Computed values

crystal; symmetry; system; theory; result; observed
TiCo₂I₇; C2/m; -; r2SCAN+U+rVV10; "density 5.25 g/cm³; energy above competing phases 6 meV/atom"; -
La2NiMnO6; Fm-3m; -; DFT (r2SCAN); "density 7.10 g/cm³; energy above competing phases 29 meV/atom; cohesive energy 6.09 eV/atom"; -
BeNaP; F4̄3m; -; LAK; "density 2.36 g/cm³; energy above competing phases 398 meV/atom"; -
Na₂CsH₃; Immm; -; DFT (r2SCAN); "density 2.57 g/cm³; energy above competing phases 6 meV/atom; cohesive energy 1.91 eV/atom"; -
H₃OLuF₄; Cc; -; DFT (PBE); "density 4.79 g/cm³; energy above competing phases 40 meV/atom; cohesive energy 4.56 eV/atom"; -
Hf6CuAu; Pm-3; -; DFT (r2SCAN); "density 13.98 g/cm³; energy above competing phases 127 meV/atom; cohesive energy 5.79 eV/atom; states at Fermi level 0.94 per eV per atom"; -
VMn₂O₄; Pna2₁; -; r2SCAN+U; "density 4.40 g/cm³; energy above competing phases 73 meV/atom"; -
OsHo₂Ge₂; C2/m; -; DFT (r2SCAN); "density 10.90 g/cm³; energy above competing phases -4 meV/atom; states at Fermi level 0.42 per eV per atom"; -
MoCsO₃Cl; Pnma; -; DFT (r2SCAN); "density 3.78 g/cm³; energy above competing phases 52 meV/atom; cohesive energy 4.77 eV/atom"; -
Ca2PtAu; Fm-3m; -; DFT (r2SCAN); "density 8.86 g/cm³; cohesive energy 4.21 eV/atom; states at Fermi level 0.51 per eV per atom"; -
rock-salt InP; Fm-3m; -; DFT (r2SCAN); "density 5.84 g/cm³; energy above competing phases 277 meV/atom; cohesive energy 2.99 eV/atom; states at Fermi level 0.56 per eV per atom"; "InP (F-43m): cohesive energy 3.48 eV per atom; InP (sphalerite, F-43m): density 4791 kg/m³"
SrCoIn4Sn; P4/mmm; no spin; DFT (r2SCAN); "density 7.24 g/cm³; cohesive energy 2.97 eV/atom; states at Fermi level 0.515 per eV per atom"; -
Ag₄LaSb₂; R3̄m; spin-unpolarized; DFT (r2SCAN); "density 8.46 g/cm³; cohesive energy 3.34 eV/atom; states at Fermi level 0.17 per eV per atom"; -
ThSe₂O₆; Pnnm; -; DFT (r2SCAN); "density 4.28 g/cm³; energy above competing phases 57 meV/atom; cohesive energy 5.03 eV/atom"; -
Be₂BaP₂; P3̄m1; -; DFT (PBE); "density 3.84 g/cm³; energy above competing phases 131 meV/atom; cohesive energy 3.87 eV/atom"; -
K₂Se₃; Cmc2₁; -; r2SCAN+rVV10; "density 3.51 g/cm³; energy above competing phases -40 meV/atom; cohesive energy 2.95 eV/atom"; density 3.31 g/cm³ (directly measured, not X-ray density)
La2MgCoO6; P21/c; -; r2SCAN+U; "density 6.61 g/cm³; energy above competing phases -25 meV/atom"; -
LaTeBr; Pnma; -; r2SCAN+D4; "density 6.30 g/cm³; energy above competing phases 2 meV/atom"; -
AgGd₂RbS₄; Cmcm; -; r2SCAN+rVV10; "density 5.33 g/cm³; energy above competing phases 13 meV/atom; cohesive energy 4.95 eV/atom"; -
PdBa₂O₂F₂; I4/mmm; -; DFT (r2SCAN); "density 6.18 g/cm³; energy above competing phases 57 meV/atom; cohesive energy 5.00 eV/atom"; -
Fe₃Ba₂O₆Te; P4₂/mmc; -; DFT (r2SCAN); "density 4.36 g/cm³; energy above competing phases 0 meV/atom; cohesive energy 5.20 eV/atom"; -
VTh₂S₅; C2/c; -; DFT (r2SCAN); "density 6.46 g/cm³; energy above competing phases 2 meV/atom; cohesive energy 5.98 eV/atom"; -
Cr₃MgO₆; R3; -; r2SCAN+rVV10; "density 4.82 g/cm³; cohesive energy 5.52 eV/atom"; -
NbMnBr₆; R3; -; r2SCAN+U+rVV10; "density 4.48 g/cm³; energy above competing phases 36 meV/atom"; -
CuRe₃Ta₄; Im3̄m; -; DFT (PBE); "density 17.22 g/cm³; cohesive energy 7.70 eV/atom; states at Fermi level 0.32 per eV per atom"; -
PtMgSi; Pnma; -; DFT (r2SCAN); "density 8.58 g/cm³; states at Fermi level 0.28 per eV per atom"; -
Al₂Ti; I4₁/amd; spin-unpolarized; DFT (r2SCAN); "density 3.59 g/cm³; cohesive energy 4.43 eV/atom; states at Fermi level 0.327 per eV per atom"; Al2Ti (I41/amd): density 3.512 g/cm³ (X-ray density)
K₂OHBr; P2₁/m; -; DFT (r2SCAN); "density 2.54 g/cm³; energy above competing phases 3 meV/atom; cohesive energy 3.30 eV/atom"; -
Mn₃O₆H; Cm; -; r2SCAN+U+rVV10; "density 4.75 g/cm³; energy above competing phases 21 meV/atom"; -
Ta₄Gd₃Ge₄; I4/mmm; -; DFT (r2SCAN); "density 10.90 g/cm³; energy above competing phases 3 meV/atom; cohesive energy 6.04 eV/atom; states at Fermi level 0.24 per eV per atom"; -
CsSi₂O₃N; P6₃22; -; r2SCAN+rVV10; "density 3.87 g/cm³; energy above competing phases 78 meV/atom; cohesive energy 5.79 eV/atom"; -
RbMnO4; I41/a; -; DFT (r2SCAN); "density 3.28 g/cm³; energy above competing phases 19 meV/atom; cohesive energy 4.12 eV/atom"; RbMnO4 (Pnma): density 3.235 g/cm³ (283.55 K)